Simulation summary

With LAK + Landauer transport, we obtain for a junction of two Cu3Au-type Al3Sc(111) electrodes separated by a layer of N with an areal density of 3.5 atoms nm⁻² (listed from the bottom up, close-packed rows parallel, the two leads twinned) (remark: the same calculation in r2SCAN missed its lab check on sharp joins of pure metals; an idealized interface) a resistance–area product (RA) of 1.71 fΩ m², an average probability of electron reflection of 47.9 % and a Landauer G/A of 0.2810 ×10¹⁵ S/m².

With HSE06 ΔSCF on r2SCAN geometries, we obtain for an O atom (neighbours In at 2.05 Å (which has 5 O), In at 2.06 Å (5 O), In at 2.14 Å (5 O); 2.54 Å from the defect) at an O vacancy holding one H (charge -1; as H on metal; the missing O was bonded to 3 In and 1 Zn; nearest metals In at 1.9 Å, In at 2.2 Å, In at 2.2 Å, In at 2.4 Å and Zn at 2.9 Å) in amorphous oxide with a metal composition of In:Ga:Zn = 4:2:3 (remark: not checked against measurements; a learned potential made the glass; it may ionize in a larger cell; metals trap two of the electrons, and in HSE06 such forms are almost never as stable as charge +1; without the cell's charged background, about 0.2 eV higher per unit of positive charge) a ΔEB(O 1s) with respect to the pristine-film O average of -1.75 eV.

With DD-r2SCAN, we obtain for As_Si in beta-silicon nitride (net spin 0 μB at charge +1 and 1 μB at charge 0) (remark: one charge is never the lowest (negative U); such values missed their lab check) a Franck–Condon shift dFC in charge state +1, from the geometry of charge state 0 of 1.71 eV, a HR factor, q = +1, starting at the q = 0 geometry of 28, a 1D effective phonon energy ħΩ, charge +1, +1/0 CCD of 57 meV, a Franck–Condon shift dFC in charge state 0, from the geometry of charge state +1 of 1.56 eV, a HR factor, q = 0, starting at the q = +1 geometry of 27 and a 1D effective phonon energy ħΩ, charge 0, +1/0 CCD of 53 meV.

With r2SCAN, we obtain for P_Si in MoSi2 (molybdenum disilicide) (I4/mmm) (remark: not checked against measurements) a formation energy relative to the most stable P site in the extreme Mo-rich limit, where a native defect has zero formation energy of 0.00 eV, a formation energy relative to the most stable P site in the extreme Si-rich limit, where a native defect has zero formation energy of 0.00 eV and an E_f − E_f,min for P sites at mid-range chemical potentials of 0.00 eV.